Computed values

With PBEsol ΔSCF on r²SCAN geometries, we obtain for Ga_{In} in bixbyite indium oxide (space group Ia-3) (charge 0, on the In site with 6 O at 2.18 Å, atom: In with 6 O at 2.18 to 2.20 Å, 5.1 Å from the defect) (remark: such values missed their lab check, which had only other elements) an In 3d binding energy shift with respect to the corresponding site in the pristine bulk of 0.03 eV and a ΔE_B(In 3d) relative to the perfect-crystal In site average of -0.01 eV. Calculations on an In atom (neighbours O at 2.04, 2.15, 2.22 and 2.35 Å; H at 1.72 Å; nearest metal Ga at 3.29 Å; 1.72 Å from the defect) at interstitial H (charge -1; as H on metal; nearest metals In at 1.7 Å, Zn at 2.7 Å, In at 2.7 Å, Zn at 3.9 Å and Ga at 3.9 Å) in a-InGaZnO4 (low density, 5.53 g/cc) with r²SCAN ΔSCF (remark: not checked against measurements; a learned potential made the glass; usually not the lowest form at this charge; includes a lasting rearrangement of the glass; without the cell's charged background, about 0.2 eV higher per unit of positive charge) yield an In 3d core-level shift (CLS) from the mean In binding energy in the pristine film of 0.03 eV. Calculations on an In atom (with a share of the trapped electrons; neighbours O at 2.14, 2.17, 2.19 and 2.46 Å; nearest metal Zn at 2.54 Å; 1.52 Å from the defect) at an O vacancy (charge 0; the missing O was bonded to 1 In and 3 Zn; nearest metals In at 1.5 Å, Zn at 1.5 Å, Zn at 2.4 Å, Zn at 2.9 Å and In at 3.5 Å) in amorphous In-Ga-Zn oxide (In:Ga:Zn = 5:1:6) with HSE06 ΔSCF on r²SCAN geometries (remark: not checked against measurements; a learned potential made the glass; it may ionize in a larger cell) yield an In 3d core-level shift (CLS) from the mean In binding energy in the pristine film of -0.62 eV. Calculations on an In atom (with a share of the trapped electrons; neighbours O at 2.15, 2.16, 2.22 and 2.31 Å; nearest metal In at 2.82 Å; 2.38 Å from the defect) at interstitial H (charge -1; as a hydroxyl; nearest metals Zn at 2.3 Å, In at 2.4 Å, In at 2.7 Å, In at 2.8 Å and In at 3.0 Å) in amorphous mixed oxide of indium, gallium and zinc in the atomic proportions 3:1:2 with HSE06 ΔSCF on r²SCAN geometries (remark: not checked against measurements; a learned potential made the glass; metals trap two of the electrons, and in HSE06 such forms are almost never as stable as charge +1; includes a lasting rearrangement of the glass; without the cell's charged background, about 0.2 eV higher per unit of positive charge) yield an In 3d core-level shift (CLS) from the mean In binding energy in the pristine film of -0.04 eV.